DFT results

a collision-limit estimate on ωB97M(2)//PBE0-D3(BJ) gives the gas-phase reaction AlMe2(OH) → AlMe(OH) + Me (remark: not checked against measurements) a log10 of an upper bound on the high-pressure rate constant in s⁻¹ (200 °C) of -20.8, a log10 of an upper bound on the high-pressure rate constant in s⁻¹ (300 °C) of -14.0 and a log10 of an upper bound on the high-pressure rate constant in s⁻¹ (400 °C) of -9.3.

a collision-limit estimate on ωB97M-V//PBE0-D3(BJ) predicts that the gas-phase reaction Se(SiH3)Cl → SeCl + SiH3 (remark: not checked against measurements) has a log10 of an upper bound on the high-pressure rate constant in s⁻¹ (200 °C) of -15.2, a log10 of an upper bound on the high-pressure rate constant in s⁻¹ (300 °C) of -9.6 and a log10 of an upper bound on the high-pressure rate constant in s⁻¹ (400 °C) of -5.6.

a collision-limit estimate on ωB97M(2)//PBE0-D3(BJ) predicts that the gas-phase reaction Si(OMe)3(SH) → Si(OMe)3 + SH (remark: not checked against measurements) has a log10 of an upper bound on the high-pressure rate constant in s⁻¹ (200 °C) of -27.3, a log10 of an upper bound on the high-pressure rate constant in s⁻¹ (300 °C) of -19.5 and a log10 of an upper bound on the high-pressure rate constant in s⁻¹ (400 °C) of -14.0.

a collision-limit estimate on ωB97M-V//PBE0-D3(BJ) predicts that the gas-phase reaction W(OH)6 → W(OH)5 + OH (remark: not checked against measurements) has a log10 of an upper bound on the high-pressure rate constant in s⁻¹ (200 °C) of -15.3, a log10 of an upper bound on the high-pressure rate constant in s⁻¹ (300 °C) of -9.4 and a log10 of an upper bound on the high-pressure rate constant in s⁻¹ (400 °C) of -5.3.

a collision-limit estimate on ωB97M(2)//PBE0-D3(BJ) gives the gas-phase reaction ZrCp2(OH)2 → ZrCp2(OH) + OH (remark: not checked against measurements) a log10 of an upper bound on the high-pressure rate constant in s⁻¹ (200 °C) of -30.1, a log10 of an upper bound on the high-pressure rate constant in s⁻¹ (300 °C) of -21.6 and a log10 of an upper bound on the high-pressure rate constant in s⁻¹ (400 °C) of -15.7.

a collision-limit estimate on ωB97M-V//PBE0-D3(BJ) gives the gas-phase reaction [Hf(SH)4]2 → 2 Hf(SH)4 (remark: not checked against measurements) a log10 of an upper bound on the high-pressure rate constant in s⁻¹ (200 °C) of 5.2, a log10 of an upper bound on the high-pressure rate constant in s⁻¹ (300 °C) of 7.9 and a log10 of an upper bound on the high-pressure rate constant in s⁻¹ (400 °C) of 9.8.

a collision-limit estimate on ωB97M(2)//PBE0-D3(BJ) predicts that the gas-phase reaction AlEt3 → AlEt2 + Et (remark: not checked against measurements) has a log10 of an upper bound on the high-pressure rate constant in s⁻¹ (200 °C) of -16.1, a log10 of an upper bound on the high-pressure rate constant in s⁻¹ (300 °C) of -9.8 and a log10 of an upper bound on the high-pressure rate constant in s⁻¹ (400 °C) of -5.4.

a collision-limit estimate on r2SCAN-D4//PBE0-D3(BJ) predicts that the gas-phase reaction Ge(vinyl)Cl3 → GeCl3 + vinyl (remark: not checked against measurements) has a log10 of an upper bound on the high-pressure rate constant in s⁻¹ (200 °C) of -16.3, a log10 of an upper bound on the high-pressure rate constant in s⁻¹ (300 °C) of -10.1 and a log10 of an upper bound on the high-pressure rate constant in s⁻¹ (400 °C) of -5.8.

a collision-limit estimate on CCSD(T)//PBE0-D3(BJ) predicts that the gas-phase reaction InMe2(CF3) → InMe(CF3) + Me (remark: not checked against measurements) has a log10 of an upper bound on the high-pressure rate constant in s⁻¹ (200 °C) of -12.1, a log10 of an upper bound on the high-pressure rate constant in s⁻¹ (300 °C) of -6.9 and a log10 of an upper bound on the high-pressure rate constant in s⁻¹ (400 °C) of -3.3.

a collision-limit estimate on ωB97M-V//PBE0-D3(BJ) gives the gas-phase reaction ScCl2(OMe) → ScCl2 + OMe (remark: not checked against measurements; unsure, as CCSD(T) disagrees) a log10 of an upper bound on the high-pressure rate constant in s⁻¹ (200 °C) of -35.0, a log10 of an upper bound on the high-pressure rate constant in s⁻¹ (300 °C) of -25.8 and a log10 of an upper bound on the high-pressure rate constant in s⁻¹ (400 °C) of -19.4.

a collision-limit estimate on PBE0-D3(BJ) predicts that the gas-phase reaction SnF4(SMe2) → SnF4 + Me2S (remark: not checked against measurements) has a log10 of an upper bound on the high-pressure rate constant in s⁻¹ (200 °C) of 7.0, a log10 of an upper bound on the high-pressure rate constant in s⁻¹ (300 °C) of 8.9 and a log10 of an upper bound on the high-pressure rate constant in s⁻¹ (400 °C) of 10.2.

a collision-limit estimate on ωB97M-V//PBE0-D3(BJ) gives the gas-phase reaction CrF4 → CrF3 + F (remark: not checked against measurements) a log10 of an upper bound on the high-pressure rate constant in s⁻¹ (200 °C) of -22.1, a log10 of an upper bound on the high-pressure rate constant in s⁻¹ (300 °C) of -15.2 and a log10 of an upper bound on the high-pressure rate constant in s⁻¹ (400 °C) of -10.4.

a collision-limit estimate on ωB97M-V//PBE0-D3(BJ) predicts that the gas-phase reaction Pt(CO)3(PH3) → Pt(CO)2(PH3) + CO (remark: not checked against measurements) has a log10 of an upper bound on the high-pressure rate constant in s⁻¹ (200 °C) of 12.9.

a collision-limit estimate on CCSD(T)//PBE0-D3(BJ) gives the gas-phase reaction AuMe3(SMe2) → AuMe3 + Me2S (remark: not checked against measurements) a log10 of an upper bound on the high-pressure rate constant in s⁻¹ (200 °C) of 6.0, a log10 of an upper bound on the high-pressure rate constant in s⁻¹ (300 °C) of 8.1 and a log10 of an upper bound on the high-pressure rate constant in s⁻¹ (400 °C) of 9.6.

a collision-limit estimate on CCSD(T)//PBE0-D3(BJ) predicts that the gas-phase reaction SiF3(NSi2H6) → SiF3 + NSi2H6 (NSi2H6: disilylamido) (remark: not checked against measurements) has a log10 of an upper bound on the high-pressure rate constant in s⁻¹ (200 °C) of -38.1, a log10 of an upper bound on the high-pressure rate constant in s⁻¹ (300 °C) of -28.1 and a log10 of an upper bound on the high-pressure rate constant in s⁻¹ (400 °C) of -21.0.

a collision-limit estimate on PBE0-D3(BJ) gives the gas-phase reaction Ti(OMe)3(OiPr) → Ti(OMe)3 + OiPr (remark: not checked against measurements) a log10 of an upper bound on the high-pressure rate constant in s⁻¹ (200 °C) of -21.2, a log10 of an upper bound on the high-pressure rate constant in s⁻¹ (300 °C) of -13.8 and a log10 of an upper bound on the high-pressure rate constant in s⁻¹ (400 °C) of -8.5.

a collision-limit estimate on ωB97M-V//PBE0-D3(BJ) predicts that the gas-phase reaction [Cu(NEtMe)]2 → 2 Cu(NEtMe) (remark: not checked against measurements) has a log10 of an upper bound on the high-pressure rate constant in s⁻¹ (200 °C) of -7.2, a log10 of an upper bound on the high-pressure rate constant in s⁻¹ (300 °C) of -2.4 and a log10 of an upper bound on the high-pressure rate constant in s⁻¹ (400 °C) of 1.0.

a collision-limit estimate on PBE0-D3(BJ) predicts that the gas-phase reaction TaF(OH)4 → Ta(OH)4 + F (remark: not checked against measurements) has a log10 of an upper bound on the high-pressure rate constant in s⁻¹ (200 °C) of -46.3, a log10 of an upper bound on the high-pressure rate constant in s⁻¹ (300 °C) of -35.0 and a log10 of an upper bound on the high-pressure rate constant in s⁻¹ (400 °C) of -27.1.

a collision-limit estimate on r2SCAN-D4//PBE0-D3(BJ) predicts that the gas-phase reaction [Cu(OiPr)]2 → 2 Cu(OiPr) (remark: not checked against measurements) has a log10 of an upper bound on the high-pressure rate constant in s⁻¹ (200 °C) of -7.6, a log10 of an upper bound on the high-pressure rate constant in s⁻¹ (300 °C) of -2.9 and a log10 of an upper bound on the high-pressure rate constant in s⁻¹ (400 °C) of 0.4.

a collision-limit estimate on PBE0-D3(BJ) predicts that the gas-phase reaction ZrCp2Et2 → ZrCp2Et + Et (remark: not checked against measurements) has a log10 of an upper bound on the high-pressure rate constant in s⁻¹ (200 °C) of -2.6, a log10 of an upper bound on the high-pressure rate constant in s⁻¹ (300 °C) of 1.4 and a log10 of an upper bound on the high-pressure rate constant in s⁻¹ (400 °C) of 4.1.

a collision-limit estimate on PBE0-D3(BJ) predicts that the gas-phase reaction TiBr(OMe)3 → TiBr(OMe)2 + OMe (remark: not checked against measurements) has a log10 of an upper bound on the high-pressure rate constant in s⁻¹ (200 °C) of -21.0, a log10 of an upper bound on the high-pressure rate constant in s⁻¹ (300 °C) of -13.8 and a log10 of an upper bound on the high-pressure rate constant in s⁻¹ (400 °C) of -8.7.

a collision-limit estimate on r2SCAN-D4//PBE0-D3(BJ) gives the gas-phase reaction HfF4(PH3) → HfF4 + PH3 (remark: not checked against measurements) a log10 of an upper bound on the high-pressure rate constant in s⁻¹ (200 °C) of 12.0 and a log10 of an upper bound on the high-pressure rate constant in s⁻¹ (300 °C) of 12.8.

a collision-limit estimate on r2SCAN-D4//PBE0-D3(BJ) predicts that the gas-phase reaction [Re(CO)5]2 → 2 Re(CO)5 (remark: not checked against measurements; the dimer is a loose pair) has a log10 of an upper bound on the high-pressure rate constant in s⁻¹ (200 °C) of -3.2, a log10 of an upper bound on the high-pressure rate constant in s⁻¹ (300 °C) of 1.0 and a log10 of an upper bound on the high-pressure rate constant in s⁻¹ (400 °C) of 4.0.

a collision-limit estimate on ωB97M-V//PBE0-D3(BJ) predicts that the gas-phase reaction Nb(iPr)Cl4 → NbCl4 + iPr (remark: not checked against measurements) has a log10 of an upper bound on the high-pressure rate constant in s⁻¹ (200 °C) of 5.2, a log10 of an upper bound on the high-pressure rate constant in s⁻¹ (300 °C) of 7.7 and a log10 of an upper bound on the high-pressure rate constant in s⁻¹ (400 °C) of 9.4.